PtBr2(CO)2⁻(g) → PtBr(CO)2(g) + Br⁻(g) | ωB97M-V//ωB97X-D3(BJ) (remark: not checked against measurements) | energy of dissociation at 0 K 1.55 eV
C (space group Fd-3m), Mg at an interstitial site | G₀W₀@r²SCAN + r²SCAN relaxation energies (remark: the carriers may be the host's own; a lower state may be missing; the host's gap may be too narrow; not converged with the cell's size; not checked against measurements) | (0/+) donor level above the valence band 3.38 eV
isolated Cu adatom at an Al-alloyed B-type step edge on Cu(111) (Al in alternate edge sites) | transition-state theory on r²SCAN+rVV10 (remark: this method missed its lab check on barriers; the added element's arrangement is assumed; only a scale, as the barrier is under 3 kT) | intralayer hop rate per path on the terrace, 25 °C 1.6e+11 s⁻¹ | intralayer hop rate per path on the terrace, 100 °C 2.6e+11 s⁻¹ | intralayer hop rate per path on the terrace, 250 °C 4.7e+11 s⁻¹ | intralayer hop rate per path on the terrace, 400 °C 6.5e+11 s⁻¹
amorphous phase of In-Ga-Zn-O with 2:1:1 cation stoichiometry, O atom (bonded to 2 In, 1 Ga and 1 Zn; 3.02 Å from the defect) at an O vacancy (charge 0; the missing O was bonded to 3 In and 1 Ga; nearest metals In at 1.5 Å, In at 1.9 Å, Ga at 2.4 Å, In at 2.8 Å and Zn at 3.2 Å) | HSE06 on r²SCAN geometries (remark: such values missed their lab check; a learned potential made the glass; includes a lasting rearrangement of the glass) | NQCC C_Q for ¹⁷O 2.26 MHz